| Compound | Symmetry | Case | Theory | Remark | Result |
|---|---|---|---|---|---|
| orthorhombic Cu3AsS4 | - | Sn replacing Cu (SnCu) (site 2 of 2), substitution level 1/12 | DFT (r2SCAN) | - | DOS within ~0.4 eV of E_F 0.407 states/eV per atom |
| Y6SbP2S3 | C2/m | Te replacing P (TeP), 25% Te doping | r2SCAN+SOC | - | DOS within ~0.4 eV of E_F 0.337 states/eV per atom |
| Ta3WIr4 | Pmmm | Pd replacing Ir (PdIr) (next to 4 Ir, 6 Ta and 2 W), substitution level 1/16 | BEEF-vdW | - | DOS within ~0.4 eV of E_F 0.639 states/eV per atom |
| W4Ir4MnCo7 | Cm | long dopant–dopant distance | r2SCAN+rVV10 | - | DOS within ~0.4 eV of E_F 0.592 states/eV per atom; spin polarization P close to the Fermi level -3.33 %; cell spin magnetic moment 18.08 μ_B; maximum spin magnetic moment on a single atom 3.185 μ_B |
| CuIn | C2/m | Hg replacing In (HgIn) (next to 6 Cu and 6 In), substitution level 1/15 | hybrid DFT (HSE06) | - | DOS within ~0.4 eV of E_F 0.198 states/eV per atom |
| TiRu2Ni2Al3 | Amm2 | Co replacing Ru (CoRu), 12.5% Co doping | hybrid DFT (HSE06) | doubtful: the k-mesh, or the interpolation on it, may be too coarse | DOS within ~0.4 eV of E_F 0.296 states/eV per atom |
| Zr8Ga4CN3 | P-3m1 | neutral Ga-on-Zr antisite (site 3 of 4), 48-atom cell | DFT-LDA | - | DOS within ~0.4 eV of E_F 0.358 states/eV per atom |
| TaW3S8 | Imm2 | neutral vacant W site (VW) (site 1 of 2), supercell size: 24 atoms | HISS | - | DOS within ~0.4 eV of E_F 0.179 states/eV per atom |